Calculated properties

Crystal  Space group  Case  Method  Remark  Eem (radiative h⁺ capture, initial charge 0) [eV]
Al₃YN₄  Cm, #8  Ce_Y center, atomically ordered alloy  r²SCAN with HSE06 band edges  such peaks were too low in GaN; not checked against measurements  2.03